* MgGeTe$_{2}$ [#166]: optB88-vdW calculated E$_{gap}$ 0.36 eV
* NbTa5 [Cmmm]: HSE06 near-Fermi-level density of states (DOS, window half-width ≈ 0.4 eV) 1.101 states/eV per atom
* Li$_{2}$AgSO$_{4}$F [#111]: HSE06 mass density 3.632 g/cm^3, mean nearest-neighbour distance 1.847 Å, lattice constant a 4.824 Å, c-axis length 4.652 Å, mean separation ⟨d⟩ between silver and its 6 closest neighbors 2.377 Å, mean separation ⟨d⟩ between lithium and its 6 closest neighbors 2.331 Å
* CdV$_{2}$O$_{6}$ [#12], lattice fixed to that of ZnV$_{2}$O$_{6}$: DD-RSH-CAM calculated E$_{gap}$ 5.40 eV